{"formula": "AlCdZr2", "sg": "P4/mmm", "xc": "DFT-LDA", "formation energy [eV atom⁻¹]": -0.37}
{"formula": "In3GaAl3P7", "sg": "R3m", "case": "-2% biaxial strain in the (0001) plane", "xc": "HSE", "computed E_gap [eV]": 1.73}
{"formula": "HgPbSe2", "sg": "Pnma", "xc": "PET-OMAD-S (machine-learned potential)", "mean atomic volume [Å³ per atom]": 27.0}
{"formula": "HgPb3Te4", "sg": "P4/mmm", "case": "P = 4 GPa", "xc": "SCAN", "R(589 nm) [%]": 65.25, "n(193 nm)": 1.243, "extinction coefficient κ (λ = 193 nm)": 1.337}
{"formula": "NbMn8Co3", "sg": "P3m1", "xc": "SevenNet-0 (machine-learned potential)", "formation energy [eV atom⁻¹]": 0.05}
{"formula": "CrTa2", "sg": "I4/mmm", "case": "under uniaxial strain of +1% in the [110] direction", "xc": "GGA-PBEsol", "mean atomic volume [Å³ per atom]": 15.5}
{"formula": "Pd6MnTa", "sg": "P4/mmm", "case": "P = 10 GPa", "xc": "r2SCAN-L", "magnetization M [Bohr magnetons per atom]": 0.57}
{"formula": "MoZrHf2N2", "sg": "Amm2", "case": "fixed Hf2TiMoN2 cell", "xc": "HSE", "computed E_gap [eV]": 0.00}